First-principles data

HSE06 gives LiAg<sub>2</sub>NbSe<sub>2</sub>S<sub>2</sub> [P2, no. 3] a calculated band gap of 2.23 eV. HISS gives TaNi<sub>2</sub> [P6/mmm, no. 191] (lattice fixed to that of MoNi<sub>2</sub>) a density of states within about 0.2 eV of the Fermi level of 0.658 states/eV per atom, a spin polarisation near the Fermi level of -15.17 % and a largest spin moment on one atom of 0.299 μB. r2SCAN predicts that SrTe<sub>2</sub> [C2/c, no. 15] has a volume of 36.9 Å³ per atom. LDA gives ordered Mg<sub>0.5</sub>Cd<sub>0.5</sub>S<sub>0.5</sub>Se<sub>0.5</sub> [P3m1, no. 156] (-0.5% biaxial strain parallel to (0001)) a calculated smallest direct gap of 1.327 eV. HSE06 gives SrLuPt<sub>2</sub>Ga<sub>2</sub> [P-3m1, no. 164] (remark: without LO-TO splitting) a top optical phonon of 197 cm⁻¹. r²SCAN+SOC gives WAg2Cu [I4/mmm] a volume of 15.3 Å³ per atom. LDA predicts that Na2GeBrCl3 [Amm2] has a bulk modulus of 24 GPa. r²SCAN+SOC gives Ag<sub>10</sub>InSn [C2/m, no. 12] (-1.5% biaxial strain parallel to (001)) a calculated band gap of 0.00 eV. SCAN+rVV10 predicts that ordered HfS<sub>0.5</sub>SeTe<sub>0.5</sub> [P3m1, no. 156] has a volume of 25.8 Å³ per atom. r2SCAN gives CuAl<sub>2</sub>BiSe<sub>2</sub> [I-4m2, no. 119] a volume of 24.8 Å³ per atom. PBEsol predicts that V<sub>2</sub>Fe [P-3m1, no. 164] has an elastic constant C33 of 347.3 GPa, an elastic constant C44 of 134.2 GPa, a Poisson's ratio (Hill average) of 0.313, a longitudinal speed of sound in a polycrystal of 7.143 km/s, a transverse speed of sound in a polycrystal of 3.727 km/s and an elastic Debye temperature of 546.9 K. HSE03 gives Hf<sub>2</sub>TiSeS<sub>5</sub> [P1, no. 1] (remark: doubtful: it includes the strain energy of another functional's geometry) an energy of mixing from Hf2TiSe6 and Hf2TiS6 in the R-3 structure of 0.175 meV/atom. LDA predicts that Ta2Nb3V [R-3m] has a density of states within about 0.4 eV of the Fermi level of 1.054 states/eV per atom. HSE06 gives InBiS<sub>2</sub> [P2/c, no. 13] a density of states within about 0.2 eV of the Fermi level of 0.102 states/eV per atom. MACE-MPA-0 (machine-learned potential) gives TaPt<sub>2</sub> [Cmcm, no. 63] (+1.5% uniaxial deformation along [100], cell otherwise fixed) an energy relative to the unstrained cell of 4.862 meV/atom and a uniaxial stress, positive in tension of 6.274 GPa. LDA (VWN) predicts that B<sub>2</sub>NP [Pmc2<sub>1</sub>, no. 26] has a calculated smallest direct gap of 1.008 eV.